Computed values

compound  space group  functional  remark  configurational energy relative to the ordered Pmm2 structure containing 54% unlike pairs [meV per atom]
Mg3Zn5Te8  #6  PBE  doubtful: it includes the strain energy of another functional's geometry  -3.422